First-principles data

r2SCAN+rVV10 run on TeS in P2₁2₁2₁ finished: shear modulus G = 5.1 GPa, Young's modulus = 13.0 GPa, transverse contraction ratio = 0.28, D_calc = 4.11 g/cc, bulk modulus B = 8.6 GPa, universal anisotropic index = 2.5
r2SCAN meta-GGA run on RbOsV2O8 in C2/m, 189Os Mössbauer spectrum finished: Os isomer shift relative to a ¹⁸⁹Ir source = -0.21 mm/s
r2SCAN meta-GGA run on CuZrSiAs in P4/nmm finished: Vzz at the Zr nucleus = 1.71 ×10²¹ V/m², EFG asymmetry parameter η at the Zr site = 0.00, absolute value of the nuclear quadrupole coupling constant of zirconium = 7.27 MHz, highest zero-field quadrupole resonance frequency of the Zr nuclei = 2.18 MHz, Vzz at the Cu nucleus = 1.64 ×10²¹ V/m², EFG asymmetry parameter η at the Cu site = 0.00
r2SCAN meta-GGA run on Ga₃V₄Ti₂N₃ in C2/c finished: volume scaling exponent of the magnetic moment = 5.73, bulk modulus B = 152 GPa
r2SCAN meta-GGA run on V6Au in R-3 finished: reflectivity for light of wavelength 450 nm = 55 %, reflectivity for light of wavelength 550 nm = 57 %, reflectivity for light of wavelength 633 nm = 59 %, reflectivity for light of wavelength 650 nm = 60 %
r2SCAN meta-GGA run on Ho₂O₂Se in P3̄m1 finished: C11 = 211 GPa, C12 = 88.3 GPa, C13 = 77.1 GPa, C33 = 219 GPa, C44 = 82.9 GPa, C14 = 1.8 GPa
r2SCAN meta-GGA run on Ni₅ZrP₂ in Immm finished: reflectivity for light of wavelength 450 nm = 41 %, reflectivity for light of wavelength 550 nm = 50 %, reflectivity for light of wavelength 633 nm = 55 %, reflectivity for light of wavelength 650 nm = 55 %
r2SCAN meta-GGA run on Rh₂BaGeP in I4mm finished: calculated band gap Eg = 0.00 eV
r2SCAN with spin–orbit coupling run on SiPF in R3m finished: valence-band spin-splitting energy = 0.00 meV, spin splitting ΔCB = 0.00 meV
r2SCAN meta-GGA run on LaAg2GeSi in I4mm finished: orbital-resolved DOS at EF for La 5d (eV⁻¹ per La atom) = 0.39, orbital-resolved DOS at EF for La 4f (eV⁻¹ per La atom) = 0.075, orbital-resolved DOS at EF for Ag 4d (eV⁻¹ per Ag atom) = 0.051, orbital-resolved DOS at EF for Ge 4s (eV⁻¹ per Ge atom) = 0.018, orbital-resolved DOS at EF for Ge 4p (eV⁻¹ per Ge atom) = 0.25, orbital-resolved DOS at EF for Si 3p (eV⁻¹ per Si atom) = 0.25
r2SCAN+U run on FeLaBaO₄ in I4mm finished: magnetization M = 0.00 μ_B/atom
HSE06 hybrid DFT run on SnMgTl₂Se₄ in I4̄2m finished: calculated minimum direct band gap = 1.07 eV, calculated Eg (with SOC) = 0.87 eV, calculated direct gap Eg,dir with spin-orbit coupling included = 0.87 eV